Calculated properties

Compound & Symmetry & Functional & Remark & Result \\
\hline
RuSeTe & P21/c & r2SCAN meta-GGA & - & hole conductivity effective mass (directional harmonic mean) 0.538 m₀ \\
Li2BaSrSb2 & P-3m1 & r2SCAN+D3(BJ)-ATM & - & hole conductivity effective mass (directional harmonic mean) 0.229 m₀ \\
CdLiCsO2 & P-1 & BLYP+D3(BJ) & - & hole conductivity effective mass (directional harmonic mean) 2.490 m₀ \\
ordered Lu2Zr1.5Ti0.5O7 & R-3m & optB88-vdW & doubtful & hole conductivity effective mass (directional harmonic mean) 0.712 m₀ \\
CdCa2O3 & Immm & DFT (PBEsol) & - & hole conductivity effective mass (directional harmonic mean) 1.095 m₀; VRH shear modulus G 66.16 GPa; E_VRH 168.4 GPa; Poisson's ratio (Voigt–Reuss–Hill average) 0.272; isotropic aggregate VP 6.493 km/s \\
Mg4TeSeCl4 & C2/m & DFT-LDA & doubtful & hole conductivity effective mass (directional harmonic mean) 0.372 m₀ \\
Zr3Sr2O8 & C2/m & r2SCAN+D3(BJ) & - & hole conductivity effective mass (directional harmonic mean) 2.223 m₀ \\
CdBeSe2 & Pmn21 & mTASK & doubtful & hole conductivity effective mass (directional harmonic mean) 0.751 m₀ \\